First-principles data

| crystal | space group | experiment | method | remark | calculated band-gap energy [eV] |
|---|---|---|---|---|---|
| monoclinic BaAlSiO4F | P21/c, #14 | - | HSE06 | - | 6.42 |
| tetragonal Cs2Nb5O8 | P4/mmm, #123 | - | r²SCAN | - | 0.00 |
| trigonal In3W4Se11 | P321, #150 | - | HSE06 | - | 1.52 |
| triclinic Na2Al2Si2Te2Se5S | P1, #1 | - | HSE06 | - | 2.66 |
| tetragonal ZnAl2GeAs4 | I-4, #82 | - | HSE06 | - | 1.34 |
| LiZn2InSeS3 | Pmn21 | - | HSE06 | - | 3.03 |
| monoclinic Zn23GaCr7TaN32 | Cm, #8 | - | HSE06 | - | 2.17 |
| Na2LiBiO4 | P42/mnm | - | r2SCAN+rVV10 | - | 1.47 |
| tetragonal ZnAu2SiS4 | P-42c, #112 | - | HSE06 | - | 3.79 |
| Ag2HfO3 | C2/m | - | r2SCANh | - | 2.51 |
| triclinic CsTlZnB2O5 | P-1, #2 | - | r²SCAN | - | 4.00 |
| Zr2CCl | R-3m | - | r2SCAN+rVV10 | - | 0.00 |
| monoclinic Bi5GaSi6O21 | C2, #5 | - | B3LYP | - | 4.33 |
| baddeleyite-type HfO2 | - | band gap 5.7 eV (monoclinic) | r²SCAN | - | 4.59 |
| Be7C2N2 | Pmma | - | HSE06 | - | 2.31 |
| monoclinic NaLi10Ca4NbSi4S20 | C2, #5 | - | HSE06 | - | 2.39 |
| monoclinic CsScSe2 | C2/c, #15 | - | HSE06 | - | 3.31 |
| orthorhombic NaZn3AlSe5 | P212121, #19 | - | HSE06 | - | 2.79 |
| tetragonal Mg6Zn5In2Sb2O18F2 | I-4, #82 | - | HSE06 | - | 3.14 |
| Li4ZnTeO6 | Fdd2 | - | HSE06 | - | 4.95 |
| cubic Nb24O25 | Pm-3m, #221 | - | r²SCAN | - | 0.00 |
| tetragonal CdBe3S4 | I-42m, #121 | - | HSE06 | - | 4.10 |
| monoclinic V5O4 | C2/m, #12 | - | r²SCAN | - | 0.45 |
| monoclinic Bi3SbS6 | Pm, #6 | - | HSE06 | - | 1.58 |
| Mn8AlSi15O40 | P1 | - | r2SCAN+U | - | 0.21 |
| cubic Bi13O20 | I23, #197 | - | HSE06 | - | 1.51 |
| Ca4HfGeO8 | P21/m | - | r²SCAN | - | 4.04 |
| hexagonal Pr(SeH)Se | P63/m, #176 | - | HSE06 | 4f levels left out | 1.51 |
| Bi23MoAs8Te23Se | P1 | - | HSE06 | - | 0.31 |
| hexagonal RaTe | P63/mmc, #194 | - | r2SCAN+rVV10 | - | 2.30 |
| monoclinic Sr2BiScO6 | P21/c, #14 | - | HSE06 | - | 3.70 |
| monoclinic GeNbVTe4 | P21, #4 | - | HSE06 | - | 0.52 |